First-principles data

| compound | space group | system | experiment | functional | ionization potential (IP) [eV] |
|---|---|---|---|---|---|
| HfAl₄C₄ | R3̄m, #166 | (0001)-oriented surface | - | r2SCAN meta-GGA | 3.92 |
| K₂Ti₂O₅ | C2/m, #12 | (0 0 1)-oriented surface | - | r2SCAN meta-GGA | 5.31 |
| Al₂O₃ | Pnma, #62 | (0 0 1)-oriented surface | - | r2SCAN meta-GGA | 7.22 |
| MnPtO₃ | R3̄, #148 | (0001)-oriented surface | - | r2SCAN+U | 5.02 |
| KAu | Fm-3m | (311) surface | - | r2SCAN+rVV10 | 4.20 |
| TiO₂ | P3̄1m, #162 | (101̄2)-oriented surface | TiO2 (phase not stated): ionisation energy 7.3 eV | r2SCAN meta-GGA | 7.70 |
| SiO(SeO₃) | C2/m, #12 | (1 0 0)-oriented surface | - | r2SCAN+rVV10 | 9.30 |
| Be2TeSe | Pna21 | (320) surface | - | r2SCAN meta-GGA | 5.89 |